crystal  symmetry  case  functional  net moment [μB per atom]
tetragonal Ti₂Ir₂CoCuAl₂  P4̄m2  120° magnetic spiral  LDA  0.00